DFT results

crystal	case	functional	remark	O K-edge absorption threshold (taken at a cross-section of 0.25 Mb) [eV]	E$_{centroid}$ (O K-edge XAS, 528–548 eV) [eV]	X-ray absorption peak energy E$_{p}$ (O K edge, 1st of 2 peaks) [eV]	energy of the 2nd of 2 maxima in the oxygen K-edge X-ray absorption spectrum [eV]
a-InGaZnO$_{4}$	mean spectrum of 8 random O atoms, pristine structure from quench run 3, 1 eV line broadening, absolute energy scale set by the measured peak of ZnO	LAK with a full core hole on r2SCAN geometries	such values missed their lab check; a learned potential made the glass	532.06	538.54	534.4	537.9